Sr2Cu3S3O2 in Imm2 / DFT (r2SCAN) (remark: doubtful: the cell and its end members may not have kept one structure) / excess enthalpy over a mechanical mixture of Immm Sr2Cu3O5 and Immm Sr2Cu3S5 129.8 meV/atom